At the DFT (PBE) level, TaCo2Ag (P4/mmm) shows a Fermi velocity averaged over the Fermi surface of 4.100 10⁵ m/s, a ħω_p (directional average) of 2.586 eV, an ω_p (basal plane) of 2.769 eV, an intraband plasma energy for polarisation parallel to the c axis of 2.174 eV, a (ρλ)_avg over directions of 40.03 10⁻¹⁶ Ω m² and a product of resistivity and electron mean free path in the ab plane of 35.07 10⁻¹⁶ Ω m².
According to DFT (PBE), Al₃Ag (P4/mmm) (remark: doubtful) has a Fermi velocity averaged over the Fermi surface of 9.149 10⁵ m/s.
At the r2SCAN meta-GGA level, CsCl-type LiAu (Pm-3m) (remark: doubtful) shows a Fermi velocity averaged over the Fermi surface of 11.83 10⁵ m/s.
According to DFT (PBE), SnAg (P3m1) has a Fermi velocity averaged over the Fermi surface of 10.96 10⁵ m/s.